crystal	symmetry	system	method	result
Hf2SnSiO8	Cmm2, orthorhombic	ε_biax = +1.5% in the (010) plane, all other strains zero	PBE	directionally averaged hole effective mass (harmonic mean) 2.044 m_0; average in-plane stress (σxx + σyy)/2 (tensile > 0) 7.712 GPa
GeSi5N8	Pm, monoclinic	[010] axis strained by +2%, remaining dimensions unchanged	GFN1-xTB (tight binding)	directionally averaged hole effective mass (harmonic mean) 1.819 m_0; energy difference ΔE with respect to the unstrained lattice 5.050 meV/atom; uniaxial stress (tension positive) 6.905 GPa
SnSi3C4	P-43m, cubic	-	PBEsol	directionally averaged hole effective mass (harmonic mean) 0.608 m_0; GH 147.9 GPa; aggregate Young's modulus Y (VRH) 351.4 GPa; C11 323.7 GPa; C12 119.7 GPa
Zn2Sc2S5	P-3m1, trigonal	-	PBEsol	directionally averaged hole effective mass (harmonic mean) 1.006 m_0